First-principles data

Zn2SSe (space group R3m), +2% biaxial strain in the (0001) plane, other dimensions held
functional: GGA-PBEsol
elastic strain energy: 6.911 meV atom⁻¹
average in-plane normal stress (+ tensile, − compressive): 3.152 GPa

NbTi3C2 (space group Pm)
functional: HSEsol
computed energy band gap: 0.0 eV

Ba5Sb2OS (space group P4/mmm)
functional: TASK
average electron effective mass: 0.31 m_0

Al6P2AsSb3 (space group P3m1), -1.5% biaxial strain in the (11-20) plane
functional: GGA-PBEsol
lowest zone-centre optic mode frequency (negative when imaginary): 32.48 cm^-1

Ta₂VAlN₂ (space group P4/nmm, tetragonal)
functional: PET-MAD-S 1.6 (machine-learned potential)
C44: 116.0 GPa
ν_H: 0.288
speed of sound (longitudinal, polycrystalline): 6.053 km/s
polycrystalline shear wave velocity: 3.304 km/s
Debye temperature from elastic constants: 482.0 K

ScI₃ (space group R-3, rhombohedral), +3% equibiaxial strain in (0001)
functional: HSE06+D3
volume per atom: 42 Å³ per atom

MnP₂ (space group P6/mmm, hexagonal)
functional: optB86b-vdW+SOC
remark: not the ground state
D(E) averaged from about 0.4 eV below to about 0.4 eV above E_F: 0.838 states/eV per atom
largest single-site spin moment (m_max): 3.500 μB
magnitude of the largest atomic orbital magnetic moment: 0.021 μB

SnPb2SSe2 (space group P-3m1)
functional: HSE06 hybrid DFT
remark: doubtful: it includes the strain energy of another functional's geometry
ΔH_f: -0.5 eV per atom

Mo₃AlNi₂ (space group P3m1, trigonal)
functional: HSE06 hybrid DFT
lowest zone-centre optic mode frequency (negative when imaginary): -67.24 cm^-1

LaCu₄In₂ (space group I4/mmm, tetragonal), cell parameters taken from LaPd₄In₂
functional: GGA-PBEsol
D(E) averaged from about 0.2 eV below to about 0.2 eV above E_F: 0.381 states/eV per atom

Sr₃AsCl₃ (space group Pm-3m, cubic)
functional: N12
hole conductivity effective mass (directional harmonic mean): 0.392 m_0
Hill shear modulus: 22.06 GPa
VRH Young's modulus: 54.22 GPa
C11: 79.45 GPa
C12: 10.24 GPa

Mg₂ScIn (space group P4/mmm, tetragonal)
functional: PET-OMAD-S (machine-learned potential)
remark: without LO-TO splitting
highest phonon wavenumber at q = 0 (without LO–TO splitting): 256 cm^-1